Simulation summary

Q: What does vdW-DF3-opt2 give for the point defect V_Mn⁰ (12-fold site) in Mn12Ti (C2/m) (Ti-rich environment, 26 atoms per supercell) (remark: doubtful: it includes the strain energy of another functional's geometry)?
A: The ΔE_f is 1.71 eV.

Task: estimate the hybrid DFT (HSE06) result for a neutral Pt vacancy in MgZr2Pt2 (P4/mbm) (30-atom cell, from the pure elements) (remark: doubtful: it includes the strain energy of another functional's geometry).
Answer: ΔE_f 3.09 eV

Task: estimate the DFT (PBEsol) result for the point defect V_O⁰ (site 6 of 6) in AlZn3ScO6 (R3m) (relative to the pure elements, supercell of 33 atoms).
Answer: ΔE_f 5.52 eV

Q: What does r²SCAN+D3(BJ) give for the point defect V_As⁰ (site 2 of 2) in Hg2AsCl2 (C2/m) (relative to the pure elements, supercell of 40 atoms) (remark: doubtful: it includes the strain energy of another functional's geometry)?
A: The ΔE_f is 2.08 eV.

Task: estimate the DFT (PBEsol) result for the point defect Pd_S⁰ in BiPdS (P213) (relative to the pure elements, supercell of 24 atoms).
Answer: ΔE_f 1.41 eV

Task: estimate the PET-OMAD-S (machine-learned potential) result for the point defect V_C⁰ in Hf6CN5 (R-3) (relative to the pure elements, supercell of 48 atoms).
Answer: ΔE_f 1.45 eV

Task: estimate the TM result for the point defect V_Ga⁰ (next to 1 Ga and 3 S) in a sheet of Ga2TeS (relative to the pure elements, supercell of 48 atoms) (remark: doubtful: it includes the strain energy of another functional's geometry).
Answer: ΔE_f 2.51 eV

Task: estimate the DFT (PBEsol) result for the point defect V_La⁰ in LaSrAsS (R3m) (relative to the pure elements, supercell of 28 atoms) (remark: doubtful).
Answer: ΔE_f 6.77 eV

Q: What does DFT (PBEsol) give for the point defect V_Ag⁰ in AgSr2LiO4 (P4/mmm) (relative to the pure elements, supercell of 32 atoms)?
A: The ΔE_f is 3.95 eV.

Q: What does PET-OMat-S (machine-learned potential) give for a neutral B vacancy (site 2 of 2) in MgTa3B8 (P6/mmm) (48-atom cell, from the pure elements)?
A: The ΔE_f is 0.55 eV.

Task: estimate the DFT (r2SCAN) result for the point defect Ni_Rh⁰ in In3NiRh2Mg3 (P-62m) (relative to the pure elements, supercell of 27 atoms).
Answer: ΔE_f 0.99 eV

Task: estimate the DFT (r2SCAN) result for the point defect Ar_i⁰ in Li3ClI2 (Imm2) (relative to the pure elements, supercell of 30 atoms).
Answer: ΔE_f 0.97 eV

Task: estimate the hybrid DFT (HSE06) result for the point defect V_Sc⁰ in SnSc3O (Pm-3m) (relative to the pure elements, supercell of 35 atoms) (remark: doubtful: it includes the strain energy of another functional's geometry).
Answer: ΔE_f -0.41 eV

Task: estimate the N12 result for a neutral La vacancy in La2NbIr4Ge3 (P-4m2) (30-atom cell, from the pure elements) (remark: doubtful: it includes the strain energy of another functional's geometry).
Answer: ΔE_f 4.93 eV

Q: What does hybrid DFT (HSE06) give for a neutral In-on-Sc antisite (site 3 of 3) in Sc3InN4 (Cmmm) (32-atom cell, from the pure elements) (remark: doubtful: it includes the strain energy of another functional's geometry)?
A: The ΔE_f is 4.77 eV.

Task: estimate the DFT (PBEsol) result for a neutral Zn-on-Ge antisite in Ag2ZnGeTe4 (I-42m) (32-atom cell, from the pure elements).
Answer: ΔE_f -0.34 eV